First-principles data

CsIrTe2 [R-3m], +1.5% uniaxial strain along [0001] | LDA | computed smallest direct gap: 0.871 eV
MgHg2Zn2Se5 [Imm2, No. 44] | GGA-PBEsol (remark: doubtful: the gap is so narrow that the bands may be inverted) | hole mass (harmonic mean over directions): 0.091 m_e
ordered In0.5Ga0.5Sb [P-4m2, No. 115], superlattice with 2/2 periodicity | SOGGA | volume: 31.2 Å³/atom
ScInAlN3 [P3m1, No. 156], (0001) biaxial strain, ε = -1% | OFR2 | volume: 10.6 Å³/atom